Calculated properties

According to HSE06 ΔSCF, an O atom (bonded to 4 Hf at 2.14 to 2.27 Å; 2.4 Å from the defect's centre; 5.1 Å into the monoclinic HfO2 from the interface) at an O vacancy (charge 0; 5.9 Å into the monoclinic HfO2 from the interface) in a stack of monoclinic-phase (001) HfO2 on top of a-SiO2 (remark: atoms' shifts narrowly missed their lab check; one small model of the interface) has an O 1s core-level shift (CLS) referenced to the same atom in the defect-free cell of 0.10 eV. According to PBEsol ΔSCF on HSE06 geometries, an O atom (bonded to 2 Si at 1.62 to 1.66 Å with an angle of 142°; 3.3 Å from the defect's centre; 0.9 Å into the amorphous SiO2 from the interface) at a Si dangling bond (backed by three Si, a centre of the Pb family) (charge 0; spin moment 1 μB; 0.8 Å into the Si0.75Ge0.25 from the interface) in a stack of SiO2 on Si0.75Ge0.25(110) strained to Si (remark: atoms' shifts narrowly missed their lab check; one small model of the interface; the mean of any spin-split line) has an O 1s core-level shift (CLS) referenced to the same atom in the defect-free cell of -0.02 eV.